PBE0-D3(BJ)/SMD//B3LYP-D4 gives the aqueous cleavage of the Si-N bond of Si(SiH3)2(NH2)-NHSiH3 (a cluster model of silicon-rich nitride) by HF (3 further explicit waters, etchant at 1 mol/L, associative path) (remark: this method missed its lab check) a free energy of the pre-reaction complex with respect to the isolated reactants at 25 °C of 2.8 kJ/mol, a ΔG‡(TS1) vs. separated reactants (Si–F formation, 25 °C) of 21.8 kJ/mol, a ΔG for forming the first intermediate, an adduct, from the separate reactants at 25 °C of -25.9 kJ/mol, a G_rel of the 2nd TS (2 H transfers, T = 25 °C, zero at isolated reactants) of 35.9 kJ/mol, a Gibbs energy ΔG of the 2nd intermediate (addition complex) relative to the infinitely separated reactants at 25 °C of 3.3 kJ/mol and a ΔG_PC relative to isolated reactants (T = 25 °C) of -51.0 kJ/mol. DLPNO-CCSD(T)/CBS//B3LYP-D4 plus ωB97M-V/SMD solvation predicts that the aqueous cleavage of the Si-C bond of Si(CH3)(OH)2-CH3 (a cluster model of a low-k organosilicate) by F⁻ (3 further explicit waters, etchant at 1 mol/L, associative path) (remark: this method missed its lab check) has a free energy of the pre-reaction complex with respect to the isolated reactants at 25 °C of 25.6 kJ/mol, a ΔG‡(TS1) vs. separated reactants (Si–F formation, 25 °C) of 82.1 kJ/mol, a ΔG of the adduct intermediate with respect to the separate reactants at 25 °C of 63.1 kJ/mol, a G_rel(TS2) at 25 °C (Si–C bond rupture and H transfer, separated reactants = 0) of 168.5 kJ/mol and a ΔG_PC relative to isolated reactants (T = 25 °C) of -63.1 kJ/mol. r2SCAN-D4/SMD//B3LYP-D4 gives cleavage of the Si–Sb bond between Si(OH)3 and SbH2 by OH⁻ (aq), cluster model of antimony-doped Si (3 further explicit waters, etchant at 1 mol/L, associative path) (remark: this method missed its lab check) a free energy of the pre-reaction complex with respect to the isolated reactants at 25 °C of -19.6 kJ/mol, a ΔG‡(TS1) vs. separated reactants (Si–O formation, 25 °C) of 33.7 kJ/mol, a ΔG for forming the first intermediate, an adduct, from the separate reactants at 25 °C of 2.9 kJ/mol, a G(INT2) − G(separated reactants) at 25 °C (bond broken, new group on the center) of -67.0 kJ/mol, a relative Gibbs energy of the third transition state (hydrogen transfer, 25 °C, separated reactants = 0) of -44.2 kJ/mol and a ΔG_PC relative to isolated reactants (T = 25 °C) of -87.8 kJ/mol. LC-ωPBE-D3(BJ)/SMD//B3LYP-D4 predicts that the aqueous cleavage of the Ti-N bond of Ti(OH)3-NHTi(OH)3 (a cluster model of the oxidised surface of a nitride of Ti) by HO2⁻ (keeping its O-O bond) (3 further explicit waters, etchant at 1 mol/L, a path on which the metal first binds the new group) (remark: this method missed its lab check; includes the metal's uptake of water; the metal may hold too few waters; forms with a further bridge, which can be much lower, were left out) has a free energy of the pre-reaction complex with respect to the isolated reactants at 25 °C of -73.2 kJ/mol, a ΔG‡(TS1) vs. separated reactants (Ti–O formation, 25 °C) of -50.9 kJ/mol, a ΔG of the first intermediate (bond unbroken, new non-aqua ligand on the metal) vs. separated reactants at 25 °C of -60.8 kJ/mol, a second-intermediate free energy referenced to the free reactants (bond not yet broken, entering group other than water bonded to the metal, 25 °C) of -80.5 kJ/mol, a relative Gibbs energy of the third transition state (hydrogen transfer, 25 °C, separated reactants = 0) of -75.2 kJ/mol and a ΔG of INT3 vs. separated reactants (bond intact, new ligand other than H2O on the metal, 25 °C) of -101.1 kJ/mol. LC-ωPBE-D3(BJ)/SMD//B3LYP-D4 gives the aqueous cleavage of the Sc-N bond of Sc(OH)F(H2O)-NHSc(OH)2(H2O) (a cluster model of ScN) by acid hydrolysis with H3O⁺ (3 further explicit waters, etchant at 1 mol/L, hydrolysis) (remark: this method missed its lab check; includes the metal's uptake of water; the metal may hold too few waters; forms with a further bridge, which can be much lower, were left out) a free energy of the pre-reaction complex with respect to the isolated reactants at 25 °C of -119.1 kJ/mol, a free-energy level of the transition state relative to the separated reactants, Sc-N bond scission with H transfer, 25 °C of -64.0 kJ/mol and a ΔG_PC relative to isolated reactants (T = 25 °C) of -175.3 kJ/mol. PBE0-D3(BJ)/SMD//B3LYP-D4 predicts that the aqueous cleavage of the Si-C bond of Si(OH)2F-CH2SiH3 (a cluster model of SiC or SiCO) by water (helped by ethylenediamine) (3 further explicit waters, etchant at 1 mol/L, associative path) (remark: this method missed its lab check) has a free energy of the pre-reaction complex with respect to the isolated reactants at 25 °C of -6.7 kJ/mol, a ΔG_TS1 vs. isolated reactants (Si–O bond making plus 2 H transfers, T = 25 °C) of 36.6 kJ/mol, a ΔG of the adduct intermediate with respect to the separate reactants at 25 °C of 29.9 kJ/mol, a G_rel of TS2 (Si–C scission + 2 H transfers, 25 °C, zero at isolated reactants) of 112.6 kJ/mol and a ΔG_PC relative to isolated reactants (T = 25 °C) of -82.8 kJ/mol. r2SCAN-D4/SMD//B3LYP-D4 gives Si–O bond cleavage in SiF3-OSiH3 (a cluster model of SiO2) by OH⁻ in aqueous solution (1 further explicit water, etchant at 1 mol/L, associative path) (remark: this method missed its lab check; with so few waters the separated reactants lie too high, so the etchant seems too reactive) a free energy of the pre-reaction complex with respect to the isolated reactants at 25 °C of 25.3 kJ/mol, a ΔG of the adduct intermediate with respect to the separate reactants at 25 °C of -108.3 kJ/mol, a ΔG‡ of the second TS (Si–O scission with H transfer, 25 °C) measured from the separated reactants of -31.1 kJ/mol and a ΔG_PC relative to isolated reactants (T = 25 °C) of -98.6 kJ/mol. r2SCAN-D4/SMD//B3LYP-D4 predicts that Si–O bond cleavage in Si(OH)3-OH by H2O in the aqueous phase (2 further explicit waters, in pure water, associative path) (remark: this method missed its lab check) has a free energy of the pre-reaction complex with respect to the isolated reactants at 25 °C of 7.4 kJ/mol, a ΔG of the adduct intermediate with respect to the separate reactants at 25 °C of 82.4 kJ/mol and a ΔG_PC relative to isolated reactants (T = 25 °C) of 6.0 kJ/mol. ωB97M-V/SMD//B3LYP-D4 gives the aqueous oxidation of the Ge-Ge bond of Ge(GeH3)3-GeH3 (a cluster model of germanium) by H2O2 with F⁻ (3 further explicit waters, etchant at 1 mol/L, its parts already together, one-step oxidation) (remark: this method missed its lab check) a free energy of the pre-reaction complex with respect to the isolated reactants at 25 °C of 21.7 kJ/mol, a ΔG‡ relative to separated reactants for 2 Ge-O bonds forming, Ge-Ge bond breaking, O-O bond breaking and H transfer, 25 °C of 160.8 kJ/mol and a ΔG_PC relative to isolated reactants (T = 25 °C) of -308.7 kJ/mol. ωB97M-V/SMD//B3LYP-D4 gives the aqueous cleavage of the Si-H bond of SiH(CH3)2-H (a cluster model of hydrogen-rich SiC or SiCO) by HF (3 further explicit waters, etchant at 1 mol/L, direct path with no adduct) (remark: this method missed its lab check) a free energy of the pre-reaction complex with respect to the isolated reactants at 25 °C of 31.4 kJ/mol, an activation free energy ΔG‡ for Si–H scission with Si–F bond formation and 4 H transfers at 25 °C (referenced to infinitely separated reactants) of 107.1 kJ/mol and a ΔG_PC relative to isolated reactants (T = 25 °C) of -65.4 kJ/mol. PBE0-D3(BJ)/SMD//B3LYP-D4 gives the aqueous cleavage of the Si-O bond of Si(OSiH3)2(CH3)-OSiH3 (a cluster model of a low-k organosilicate) by water (helped by acetic acid) (3 further explicit waters, etchant at 1 mol/L, associative path) (remark: this method missed its lab check) a free energy of the pre-reaction complex with respect to the isolated reactants at 25 °C of 23.2 kJ/mol, a ΔG of the adduct intermediate with respect to the separate reactants at 25 °C of 81.0 kJ/mol, a ΔG(separated reactants → TS2) for Si–O bond cleavage with 2 transfers of H at 25 °C of 91.1 kJ/mol and a ΔG_PC relative to isolated reactants (T = 25 °C) of 27.5 kJ/mol. r2SCAN-D4/SMD//B3LYP-D4 predicts that the aqueous cleavage of the Si-O bond of Si(OSiH3)(OH)2-OSiH3 (a cluster model of SiO2) by F⁻ (1 further explicit water, etchant at 1 mol/L, associative path) (remark: this method missed its lab check; with so few waters the separated reactants lie too high, so the etchant seems too reactive) has a free energy of the pre-reaction complex with respect to the isolated reactants at 25 °C of -26.9 kJ/mol, a ΔG‡(TS1) vs. separated reactants (Si–F formation, 25 °C) of -2.3 kJ/mol, a ΔG of the adduct intermediate with respect to the separate reactants at 25 °C of -19.6 kJ/mol, a ΔG(isolated reactants → transition state 2) for cleavage of the Si–O bond at 25 °C of 19.5 kJ/mol and a ΔG_PC relative to isolated reactants (T = 25 °C) of -14.4 kJ/mol. LC-ωPBE-D3(BJ)/SMD//B3LYP-D4 predicts that H3PO4-mediated Si–N bond breaking with H3O⁺ participation in the Si(NHSiH3)2(OH)-NHSiH3 cluster model of SiN_x in aqueous media (3 further explicit waters, etchant at 1 mol/L, its parts already together, associative path) (remark: this method missed its lab check) has a free energy of the pre-reaction complex with respect to the isolated reactants at 25 °C of 14.1 kJ/mol, a ΔG‡(TS1) vs. separated reactants (Si–O formation, 25 °C) of 39.2 kJ/mol, a ΔG for forming the first intermediate, an adduct, from the separate reactants at 25 °C of 14.8 kJ/mol, a Gibbs energy ΔG of the 2nd intermediate (addition complex) relative to the infinitely separated reactants at 25 °C of -7.4 kJ/mol, a relative Gibbs energy of TS2 (hydrogen transfer, 25 °C, separated reactants as zero) of 0.8 kJ/mol and a G_rel of the 3rd intermediate (adduct, T = 25 °C, zero at isolated reactants) of -8.3 kJ/mol. r2SCAN-D4/SMD//B3LYP-D4 predicts that the aqueous cleavage of the Sn-O bond of Sn(OH)-OSnOH (a cluster model of SnO) by HF2⁻ (3 further explicit waters, etchant at 1 mol/L, a path on which the metal first binds the new group) (remark: this method missed its lab check; includes the metal's uptake of water; the metal may hold too few waters; forms with a further bridge, which can be much lower, were left out) has a free energy of the pre-reaction complex with respect to the isolated reactants at 25 °C of -83.4 kJ/mol, a ΔG‡(TS1) vs. separated reactants (Sn–F formation + H transfer, 25 °C) of -79.0 kJ/mol, a ΔG of the first intermediate (bond unbroken, new non-aqua ligand on the metal) vs. separated reactants at 25 °C of -104.0 kJ/mol, a second-transition-state Gibbs free energy relative to the reactant asymptote, Sn-F forms and Sn-O breaks, 25 °C of -87.5 kJ/mol, a second-intermediate free energy referenced to the free reactants (bond not yet broken, entering group other than water bonded to the metal, 25 °C) of -122.0 kJ/mol and a ΔG_PC relative to isolated reactants (T = 25 °C) of -107.3 kJ/mol. r2SCAN-D4/SMD//B3LYP-D4 gives the aqueous oxidation of the Ge-Ge bond of Ge(OH)F2-GeH3 (a cluster model of germanium) by peracetic acid (3 further explicit waters, etchant at 1 mol/L, multistep oxidation) (remark: this method missed its lab check) a free energy of the pre-reaction complex with respect to the isolated reactants at 25 °C of 20.8 kJ/mol, a Gibbs energy of the first intermediate relative to the separated reactants (with the bond broken and nothing in its place, 25 °C) of 38.3 kJ/mol, a Gibbs energy of the second reaction intermediate referenced to the infinitely separated reactants (after bond scission, with no group in its place, 25 °C) of 37.9 kJ/mol, a Gibbs energy of the third transition state relative to the separated reactants (Ge-O forms, O-O breaks and 2 H transfers, 25 °C) of 55.2 kJ/mol and a ΔG_PC relative to isolated reactants (T = 25 °C) of -341.4 kJ/mol. PBE0-D3(BJ)/SMD//B3LYP-D4 predicts that the reaction Si(C(CH3)3)(OH)2-OSiH3 + HF + H3O⁺ in water that cleaves the Si-O bond (cluster model of low-k film or silane monolayer) (3 further explicit waters, etchant at 1 mol/L, its parts already together, associative path) (remark: this method missed its lab check) has a free energy of the pre-reaction complex with respect to the isolated reactants at 25 °C of 18.1 kJ/mol, a ΔG_TS1 vs. isolated reactants (Si–F bond making plus 3 H transfers, T = 25 °C) of 79.0 kJ/mol, a ΔG for forming the first intermediate, an adduct, from the separate reactants at 25 °C of 43.6 kJ/mol, a relative Gibbs energy of TS2 (hydrogen transfer, 25 °C, separated reactants as zero) of 72.8 kJ/mol, a Gibbs energy ΔG of the 2nd intermediate (addition complex) relative to the infinitely separated reactants at 25 °C of 66.6 kJ/mol and a G_rel of the 3rd intermediate (adduct, T = 25 °C, zero at isolated reactants) of 59.3 kJ/mol. ωB97M-V/SMD//B3LYP-D4 predicts that the aqueous cleavage of the Si-O bond of Si(OH)2-O in the ring Si(OH)2O(SiH2O)3 (a cluster model of SiO2) by HF2⁻ with NH4⁺ (3 further explicit waters, etchant at 1 mol/L, its parts already together, associative path) (remark: this method missed its lab check) has a free energy of the pre-reaction complex with respect to the isolated reactants at 25 °C of 18.0 kJ/mol, a ΔG‡(TS1) vs. separated reactants (Si–F formation + H transfer, 25 °C) of 42.4 kJ/mol, a ΔG for forming the first intermediate, an adduct, from the separate reactants at 25 °C of 27.1 kJ/mol, a Gibbs energy ΔG of the 2nd intermediate (addition complex) relative to the infinitely separated reactants at 25 °C of 41.7 kJ/mol, a free energy at 25 °C of the third activated complex (cleavage of the Si-O bond) with the separated reactants taken as zero of 43.3 kJ/mol and a ΔG_PC relative to isolated reactants (T = 25 °C) of 14.5 kJ/mol. ωB97M-V/SMD//B3LYP-D4 gives the reaction in which the F⁻ anion splits the Si–O bond of SiF3–OAl(OH)2(H2O) (a cluster model of aluminum silicate) in water (3 further explicit waters, etchant at 1 mol/L, associative path) (remark: this method missed its lab check; includes the metal's uptake of water; the metal may hold too few waters; forms with a further bridge, which can be much lower, were left out) a free energy of the pre-reaction complex with respect to the isolated reactants at 25 °C of -13.5 kJ/mol, a ΔG‡(TS1) vs. separated reactants (Si–F formation, 25 °C) of -1.1 kJ/mol, a ΔG for forming the first intermediate, an adduct, from the separate reactants at 25 °C of -29.1 kJ/mol, a relative Gibbs energy of TS2 (hydrogen transfer, 25 °C, separated reactants as zero) of -13.6 kJ/mol, a Gibbs energy ΔG of the 2nd intermediate (addition complex) relative to the infinitely separated reactants at 25 °C of -21.0 kJ/mol and a Gibbs free energy of TS3 (Si-O bond formation) relative to the separated reactants at 25 °C of -9.0 kJ/mol. ωB97M-V/C-PCM//B3LYP-D4 predicts that the aqueous Si(OH)3-F + OH⁻ reaction (Si-F bond broken) (1 further explicit water, etchant at 1 mol/L, associative path) (remark: this method missed its lab check; with so few waters the separated reactants lie too high, so the etchant seems too reactive) has a free energy of the pre-reaction complex with respect to the isolated reactants at 25 °C of -53.4 kJ/mol, a ΔG‡(TS1) vs. separated reactants (Si–O formation + H transfer, 25 °C) of -13.3 kJ/mol, a ΔG of the adduct intermediate with respect to the separate reactants at 25 °C of -63.3 kJ/mol, a ΔG(isolated reactants → transition state 2) for cleavage of the Si–F bond at 25 °C of -51.7 kJ/mol and a ΔG_PC relative to isolated reactants (T = 25 °C) of -72.9 kJ/mol. LC-ωPBE-D3(BJ)/SMD//B3LYP-D4 gives the aqueous cleavage of the Ge-O bond of Ge(SiH3)3-OH (a cluster model of SiGe) by HCl (3 further explicit waters, etchant at 1 mol/L, its parts already together, associative path) (remark: this method missed its lab check) a free energy of the pre-reaction complex with respect to the isolated reactants at 25 °C of 8.2 kJ/mol, a ΔG‡(TS1) vs. separated reactants (Ge–Cl formation, 25 °C) of 24.4 kJ/mol, a ΔG of the adduct intermediate with respect to the separate reactants at 25 °C of -14.2 kJ/mol and a ΔG_PC relative to isolated reactants (T = 25 °C) of -19.6 kJ/mol. r2SCAN-D4/SMD//B3LYP-D4 gives the aqueous cleavage of the Si-Si bond of SiH(OSiH3)2-SiH3 (a cluster model of silicon's native oxide) by OH⁻ with N(CH3)4⁺ (3 further explicit waters, etchant at 1 mol/L, its parts already together, associative path) (remark: this method missed its lab check) a free energy of the pre-reaction complex with respect to the isolated reactants at 25 °C of 27.8 kJ/mol, a ΔG‡(TS1) vs. separated reactants (Si–O formation + H transfer, 25 °C) of 27.1 kJ/mol, a ΔG for forming the first intermediate, an adduct, from the separate reactants at 25 °C of -4.9 kJ/mol, a Gibbs free energy ΔG at 25 °C of the second transition state, in which the Si–Si bond breaks, referenced to infinitely separated reactants of 6.9 kJ/mol, a G(INT2) − G(separated reactants) at 25 °C (bond broken, new group on the center) of -19.5 kJ/mol and a relative Gibbs energy of the third transition state (hydrogen transfer, 25 °C, separated reactants = 0) of -29.5 kJ/mol. LC-ωPBE-D3(BJ)/SMD//B3LYP-D4 predicts that the Si-O bond cleavage of cluster Si(GeH3)3-OH (modelling SiGe) by aqueous OH⁻ (3 further explicit waters, etchant at 1 mol/L, associative path) (remark: this method missed its lab check) has a free energy of the pre-reaction complex with respect to the isolated reactants at 25 °C of -11.9 kJ/mol, a ΔG‡(TS1) vs. separated reactants (Si–O formation + H transfer, 25 °C) of 39.1 kJ/mol, a ΔG of the adduct intermediate with respect to the separate reactants at 25 °C of 19.2 kJ/mol, a ΔG‡ of the second TS (Si–O scission with H transfer, 25 °C) measured from the separated reactants of 46.6 kJ/mol and a ΔG_PC relative to isolated reactants (T = 25 °C) of -11.4 kJ/mol. ωB97M-V/SMD//B3LYP-D4 predicts that Si-F bond breaking on halogen-etched silicon with H2O as the attacking species (Si(SiH3)3-F cluster, aq.) (4 further explicit waters, in pure water, associative path) (remark: this method missed its lab check) has a free energy of the pre-reaction complex with respect to the isolated reactants at 25 °C of 21.6 kJ/mol, a ΔG for forming the first intermediate, an adduct, from the separate reactants at 25 °C of 27.9 kJ/mol, a Gibbs energy ΔG of the 2nd intermediate (addition complex) relative to the infinitely separated reactants at 25 °C of 73.9 kJ/mol and a ΔG_PC relative to isolated reactants (T = 25 °C) of 34.7 kJ/mol.